HfZrVSe6 (R3)
functional: r2SCAN+rVV10
remark: doubtful: it includes the strain energy of another functional's geometry
energy of formation: -1.3 eV per atom

monoclinic CoPt2Ni (#8)
functional: r2SCAN meta-GGA
density of states within about 0.4 eV of the Fermi level: 0.893 states/eV per atom
spin polarisation near the Fermi level: -61.82 %
largest spin moment on one atom: 2.213 μB

hexagonal LaPtAs (#194), neutral interstitial B, 24-atom supercell
functional: r2SCAN meta-GGA
density of states within about 0.4 eV of the Fermi level: 0.301 states/eV per atom

trigonal LiTl2GaF6 (#164), (11-20)-oriented surface, 5.9 Å thin film
functional: r2SCAN meta-GGA
electron affinity: 2.1 eV

hexagonal Ca2PdAl3 (#194), (10-10)-oriented surface, 9.7 Å thin film
functional: r2SCAN meta-GGA
work function: 3.0 eV

orthorhombic Ta5Pt3 (#65)
functional: r2SCAN meta-GGA
volume: 17 Å³ per atom

cubic TiNbV4 (#216), W on the Nb site, 1/4 substitution
functional: v2-sregTM
density of states within about 0.4 eV of the Fermi level: 1.598 states/eV per atom

orthorhombic Ba5Pt2In (#69), neutral Ba vacancy (14-fold site), 32-atom supercell
functional: r2SCAN+rVV10
density of states within about 0.4 eV of the Fermi level: 0.672 states/eV per atom